Q: What does r2SCAN+rVV10 give for dinickel silicide [#59]?
A: The mean density of states in a window of roughly ±0.2 eV centred on E$_{F}$ is 0.378 states/eV per atom.

Task: estimate the SOGGA result for Ti2PtNiAl2 [P-6m2].
Answer: mean density of states in a window of roughly ±0.2 eV centred on E$_{F}$ 0.802 states/eV per atom

Task: estimate the DFT (LDA) result for Nb$_{2}$Rh [#140].
Answer: mean density of states in a window of roughly ±0.2 eV centred on E$_{F}$ 0.841 states/eV per atom

Task: estimate the DFT-PBEsol result for the (11-20) surface of La2NiCuO6 [R-3] (8.2 Å film).
Answer: mean density of states in a window of roughly ±0.2 eV centred on E$_{F}$ 0.408 states/eV per atom

Task: estimate the MS1 result for a (010) slab of Ni$_{3}$Si$_{4}$ [#12] (7.2 Å thick film).
Answer: mean density of states in a window of roughly ±0.2 eV centred on E$_{F}$ 0.499 states/eV per atom

Q: What does hybrid DFT (HSE06) give for a (001) slab of Hf$_{2}$CoN$_{2}$ [#139] (11.6 Å thick film)?
A: The mean density of states in a window of roughly ±0.2 eV centred on E$_{F}$ is 0.215 states/eV per atom.

Task: estimate the hybrid DFT (HSE06) result for a (10-10)-oriented film of LaNi$_{2}$Ga (thickness: approx. 11 Å, indexing: ordered cell, substitution: Y for outermost La).
Answer: mean density of states in a window of roughly ±0.2 eV centred on E$_{F}$ 0.536 states/eV per atom

Q: What does BLYP give for Ti$_{4}$IrAu [#123]?
A: The mean density of states in a window of roughly ±0.2 eV centred on E$_{F}$ is 0.523 states/eV per atom.

Q: What does DFT-PBEsol give for a (111) slab of YbPb$_{3}$ [#221] (5.6 Å thick film) (remark: doubtful)?
A: The mean density of states in a window of roughly ±0.2 eV centred on E$_{F}$ is 1.175 states/eV per atom.

Task: estimate the hybrid DFT (HSE06) result for a (0001)-oriented film of HfPd$_{3}$ (approx. thickness 12 Å, Ag instead of the outermost Pd).
Answer: mean density of states in a window of roughly ±0.2 eV centred on E$_{F}$ 0.282 states/eV per atom

Task: estimate the DFT-PBEsol result for the (10-10) surface of Ta2W9Mo [P-3m1] (7.8 Å film).
Answer: mean density of states in a window of roughly ±0.2 eV centred on E$_{F}$ 0.806 states/eV per atom

Q: What does hybrid DFT (HSE06) give for Ir$_{8}$Rh [#139]?
A: The mean density of states in a window of roughly ±0.2 eV centred on E$_{F}$ is 0.707 states/eV per atom.

Q: What does hybrid DFT (HSE06) give for a (100) slab of ZrMnPt$_{2}$ [#139] (8.0 Å thick film)?
A: The mean density of states in a window of roughly ±0.2 eV centred on E$_{F}$ is 0.503 states/eV per atom, the near-E$_{F}$ spin polarization is 8.25 % and the highest spin magnetic moment among all atomic sites is 4.720 Bohr magnetons.

Task: estimate the DFT (r2SCAN) result for a (001) slab of W$_{2}$Mo$_{8}$Cr [#12] (13.4 Å thick film).
Answer: mean density of states in a window of roughly ±0.2 eV centred on E$_{F}$ 0.745 states/eV per atom

Q: What does DFT-PBEsol give for a (101)-oriented film of TaRu$_{3}$Ge$_{2}$ (thickness: approx. 11 Å, indexing: ordered cell, substitution: Pd for outermost Ru)?
A: The mean density of states in a window of roughly ±0.2 eV centred on E$_{F}$ is 0.555 states/eV per atom.

Task: estimate the DFT-PBEsol result for the (10-10) surface of IrCo4Pt [P-3m1] (11.3 Å film).
Answer: mean density of states in a window of roughly ±0.2 eV centred on E$_{F}$ 1.203 states/eV per atom, near-E$_{F}$ spin polarization -43.77 % and highest spin magnetic moment among all atomic sites 1.976 Bohr magnetons